First-principles data

Calculations on W3S2Te2Se2 [Imm2] with vdW-DF-cx (remark: doubtful: it includes the strain energy of another functional's geometry) yield an excess enthalpy over a mechanical mixture of P-6m2 W3S2Se4 and P-6m2 W3S2Te4 of -1.899 meV/atom.